First-principles data

Formula, Symmetry, System, Theory, Remark, Result
Na3AgO, #221, "-2.4% (001) biaxial strain, out-of-plane dimension fixed", MACE-MPA-0 (machine-learned potential), -, lowest q = 0 optical phonon frequency ν_opt (minus sign if imaginary) 79.63 cm⁻¹
HgZn3S4, #156, -, PET-OMat-S+D3(BJ) (machine-learned potential), -, average volume per atom 20.9 A^3/atom
Ti4C3N, R-3m, -, GFN1-xTB (tight binding), -, average volume per atom 9.7 A^3/atom
RbFe2O6, #227, -, PET-OMat-S (machine-learned potential), without LO-TO splitting, highest phonon wavenumber at q = 0 (without LO–TO splitting) 523 cm⁻¹